Calculated properties

We ran r2SCAN on LuEuSi₄N₇ (P6₃mc) and found that its magnetic moment is 0.54 Bohr magnetons per atom.